{"compound": "CoTiO3", "space_group": "R3c", "method": "r²SCAN+U", "ρ [g cm⁻³]": 4.99, "E_hull (compound itself excluded from the hull) [meV atom⁻¹]": 19, "expt.": "CoTiO3 (ilmenite type, R-3): density 4.986 g/cm³ (298 K, X-ray diffraction)"}
{"compound": "Hf2SiN4", "space_group": "Pnma", "method": "DFT (r2SCAN)", "ρ [g cm⁻³]": 9.65, "E_hull (compound itself excluded from the hull) [meV atom⁻¹]": 130, "E_coh per atom [eV/atom]": 6.77}
{"compound": "CaTi2Te5", "space_group": "P-1", "method": "DFT (r2SCAN)", "ρ [g cm⁻³]": 5.41, "E_hull (compound itself excluded from the hull) [meV atom⁻¹]": 48, "E_coh per atom [eV/atom]": 3.90, "total density of states (TDOS) at EF [per eV per atom]": 0.31}
{"compound": "Au6AlSi", "space_group": "P2_1", "method": "DFT (r2SCAN)", "ρ [g cm⁻³]": 14.28, "E_hull (compound itself excluded from the hull) [meV atom⁻¹]": 55, "E_coh per atom [eV/atom]": 3.68, "total density of states (TDOS) at EF [per eV per atom]": 0.23}
{"compound": "AuV3O6", "space_group": "Cmc2_1", "method": "r²SCAN+U", "ρ [g cm⁻³]": 6.71, "E_hull (compound itself excluded from the hull) [meV atom⁻¹]": 36, "total density of states (TDOS) at EF [per eV per atom]": 0.11}
{"compound": "Ti2SnO4", "space_group": "Pmma", "method": "r²SCAN+U+rVV10", "ρ [g cm⁻³]": 5.02, "E_hull (compound itself excluded from the hull) [meV atom⁻¹]": 67, "total density of states (TDOS) at EF [per eV per atom]": 0.12}
{"compound": "SmAgUO5", "space_group": "P2_1/c", "method": "DFT (r2SCAN)", "ρ [g cm⁻³]": 7.97, "E_hull (compound itself excluded from the hull) [meV atom⁻¹]": 15}
{"compound": "Sb3Te7", "space_group": "R-3m", "method": "r²SCAN+rVV10", "ρ [g cm⁻³]": 6.48, "E_hull (compound itself excluded from the hull) [meV atom⁻¹]": 48, "E_coh per atom [eV/atom]": 2.64, "total density of states (TDOS) at EF [per eV per atom]": 0.44}
{"compound": "CuO", "space_group": "R-3c", "method": "r²SCAN+U+rVV10", "ρ [g cm⁻³]": 5.20, "expt.": "CuO (monoclinic, C2/c): density 6.4 g/cm³ (298 K)"}
{"compound": "Cu5FeGa4Rh2O13", "space_group": "P-6m2", "method": "r²SCAN+U", "ρ [g cm⁻³]": 6.30, "E_hull (compound itself excluded from the hull) [meV atom⁻¹]": 44}
{"compound": "AuScO", "space_group": "P-1", "method": "DFT (r2SCAN)", "ρ [g cm⁻³]": 9.65, "E_hull (compound itself excluded from the hull) [meV atom⁻¹]": 108, "E_coh per atom [eV/atom]": 5.77, "total density of states (TDOS) at EF [per eV per atom]": 0.18}
{"compound": "ordered Ta0.5Nb0.5C", "space_group": "P6_3/mmc", "method": "DFT (r2SCAN)", "ρ [g cm⁻³]": 11.10, "E_hull (compound itself excluded from the hull) [meV atom⁻¹]": 66, "E_coh per atom [eV/atom]": 8.02, "total density of states (TDOS) at EF [per eV per atom]": 0.22}
{"compound": "CaZr5C3", "space_group": "P1", "method": "DFT (r2SCAN)", "ρ [g cm⁻³]": 5.37, "E_hull (compound itself excluded from the hull) [meV atom⁻¹]": 64, "E_coh per atom [eV/atom]": 6.61, "total density of states (TDOS) at EF [per eV per atom]": 0.36}
{"compound": "TiGeRuO6", "space_group": "Cmm2", "method": "DFT (r2SCAN)", "ρ [g cm⁻³]": 5.81, "E_hull (compound itself excluded from the hull) [meV atom⁻¹]": 35, "E_coh per atom [eV/atom]": 5.62}
{"compound": "Co4Sn5", "space_group": "Pnma", "method": "DFT (r2SCAN)", "ρ [g cm⁻³]": 8.58, "E_hull (compound itself excluded from the hull) [meV atom⁻¹]": 72, "E_coh per atom [eV/atom]": 3.84, "total density of states (TDOS) at EF [per eV per atom]": 0.38}
{"compound": "In", "space_group": "Cmcm", "system": "no spin", "method": "DFT (r2SCAN)", "ρ [g cm⁻³]": 7.15, "E_coh per atom [eV/atom]": 2.41, "total density of states (TDOS) at EF [per eV per atom]": 0.421, "expt.": "In (I4/mmm): density 7.36 g/cm³ (273 K); In (tetragonal, I4/mmm): cohesive energy 2.52 eV per atom"}
{"compound": "RbVO2", "space_group": "Ima2", "method": "r²SCAN+U", "ρ [g cm⁻³]": 4.01, "E_hull (compound itself excluded from the hull) [meV atom⁻¹]": 112}
{"compound": "PtWSe4", "space_group": "P3m1", "method": "r²SCAN+rVV10", "ρ [g cm⁻³]": 8.83, "E_hull (compound itself excluded from the hull) [meV atom⁻¹]": 90, "E_coh per atom [eV/atom]": 4.66}
{"compound": "Cr3MnB8", "space_group": "R-3m", "system": "nonmagnetic calculation", "method": "DFT (r2SCAN)", "ρ [g cm⁻³]": 5.36, "E_coh per atom [eV/atom]": 5.57, "total density of states (TDOS) at EF [per eV per atom]": 0.331}
{"compound": "MnTi2GeO6", "space_group": "P1", "method": "r²SCAN+U", "ρ [g cm⁻³]": 4.35, "E_hull (compound itself excluded from the hull) [meV atom⁻¹]": 92}
{"compound": "CaMnAl2O6", "space_group": "C2/m", "method": "r²SCAN+U+rVV10", "ρ [g cm⁻³]": 3.61, "E_hull (compound itself excluded from the hull) [meV atom⁻¹]": 24}
{"compound": "ZrTi2Si", "space_group": "I4/mmm", "method": "DFT (r2SCAN)", "ρ [g cm⁻³]": 4.98, "E_hull (compound itself excluded from the hull) [meV atom⁻¹]": 118, "E_coh per atom [eV/atom]": 5.44, "total density of states (TDOS) at EF [per eV per atom]": 0.77}
{"compound": "InMoO3", "space_group": "P-1", "method": "r²SCAN+U", "ρ [g cm⁻³]": 6.65, "E_hull (compound itself excluded from the hull) [meV atom⁻¹]": 92}
{"compound": "ScAgC", "space_group": "P-1", "method": "DFT (r2SCAN)", "ρ [g cm⁻³]": 6.14, "E_hull (compound itself excluded from the hull) [meV atom⁻¹]": 38, "E_coh per atom [eV/atom]": 5.20, "total density of states (TDOS) at EF [per eV per atom]": 0.26}
{"compound": "Bi6Po2Te4Se3", "space_group": "C2/m", "method": "r²SCAN+D4", "ρ [g cm⁻³]": 7.95, "E_hull (compound itself excluded from the hull) [meV atom⁻¹]": -2}
{"compound": "Mo3GaC2", "space_group": "P-6m2", "method": "DFT (r2SCAN)", "ρ [g cm⁻³]": 8.71, "E_hull (compound itself excluded from the hull) [meV atom⁻¹]": 45, "E_coh per atom [eV/atom]": 5.95, "total density of states (TDOS) at EF [per eV per atom]": 0.38}
{"compound": "Li2MgCdHfO5", "space_group": "C2", "method": "DFT (r2SCAN)", "ρ [g cm⁻³]": 6.41, "E_hull (compound itself excluded from the hull) [meV atom⁻¹]": 60, "E_coh per atom [eV/atom]": 5.24}
{"compound": "Y2Te2S", "space_group": "P-4m2", "method": "r²SCAN+rVV10", "ρ [g cm⁻³]": 5.52, "E_hull (compound itself excluded from the hull) [meV atom⁻¹]": 107, "E_coh per atom [eV/atom]": 5.18}
{"compound": "Ni2Zr(CN2)N2", "space_group": "P2_1/c", "method": "r²SCAN+rVV10", "ρ [g cm⁻³]": 5.02, "E_hull (compound itself excluded from the hull) [meV atom⁻¹]": 93, "E_coh per atom [eV/atom]": 5.84, "total density of states (TDOS) at EF [per eV per atom]": 0.13}
{"compound": "Ti2MoN4", "space_group": "Pnma", "method": "DFT (r2SCAN)", "ρ [g cm⁻³]": 5.61, "E_coh per atom [eV/atom]": 6.19, "total density of states (TDOS) at EF [per eV per atom]": 0.07}
{"compound": "W2B", "space_group": "I4/mcm", "method": "DFT (PBEsol)", "ρ [g cm⁻³]": 17.27, "E_hull (compound itself excluded from the hull) [meV atom⁻¹]": -15, "total density of states (TDOS) at EF [per eV per atom]": 0.60, "expt.": "density 17.13 g/cm³ (X-ray density)"}
{"compound": "Zn3Sb2As4", "space_group": "P2_1", "method": "r²SCAN+rVV10", "ρ [g cm⁻³]": 5.51, "E_hull (compound itself excluded from the hull) [meV atom⁻¹]": 2, "E_coh per atom [eV/atom]": 2.70}